DFT results

formula	space group	functional	result
Ag5In2Cl12	C2/m, monoclinic	r²SCAN+rVV10	average on-site IFC (Ag) 58 N/m; average on-site IFC (In) 156 N/m; average on-site IFC (Cl) 67 N/m
ZnAuF5	P-1, triclinic	DFT (r2SCAN)	average on-site IFC (Zn) 179 N/m; average on-site IFC (Au) 558 N/m; average on-site IFC (F) 143 N/m
Ni4Ir	I4/m, tetragonal	DFT (r2SCAN)	average on-site IFC (Ni) 151 N/m; average on-site IFC (Ir) 227 N/m
LiMgAsO4	Pnma	DFT (r2SCAN)	average on-site IFC (Li) 47 N/m; average on-site IFC (Mg) 156 N/m; average on-site IFC (As) 824 N/m; average on-site IFC (O) 270 N/m
K2NiF4-type Ca2SiO4	I4/mmm	DFT (r2SCAN)	average on-site IFC (Ca) 152 N/m; average on-site IFC (Si) 439 N/m; average on-site IFC (O) 237 N/m
CsUO2(NO3)3	R-3c, rhombohedral	DFT (r2SCAN)	average on-site IFC (Cs) 28 N/m; average on-site IFC (U) 805 N/m; average on-site IFC (N) 936 N/m; average on-site IFC (O) 362 N/m
BaSn4(PO4)6	R-3	DFT (r2SCAN)	average on-site IFC (Ba) 113 N/m; average on-site IFC (Sn) 454 N/m; average on-site IFC (P) 1025 N/m; average on-site IFC (O) 363 N/m
Ca5In2Sb6	Pbam, orthorhombic	r²SCAN+rVV10	average on-site IFC (Ca) 58 N/m; average on-site IFC (In) 105 N/m; average on-site IFC (Sb) 92 N/m